PBEsol on HSE06 geometries gives C on O's site with added H (charge -1; 1.6 Å into the amorphous InGaZn4O7 from the interface; nearest its centre are C at 0.5 Å, H at 0.5 Å and Zn at 2.0 Å) in a stack of amorphous Al2O3 on amorphous InGaZn4O7 (remark: atoms' shifts narrowly missed their lab check; one small model of the interface; a lower structure may be missing) an initial-state O 1s binding-energy shift caused by the defect (one atom 3.5 Å from the defect's centre) of -0.18 eV, an initial-state O 1s binding-energy shift caused by the defect (one atom 3.6 Å from the defect's centre) of -0.22 eV, an initial-state O 1s binding-energy shift caused by the defect (one atom 3.8 Å from the defect's centre, the lower in value of 2 sorts there) of -0.27 eV and an initial-state O 1s binding-energy shift caused by the defect (one atom 3.8 Å from the defect's centre, the higher in value of 2 sorts there) of -0.17 eV.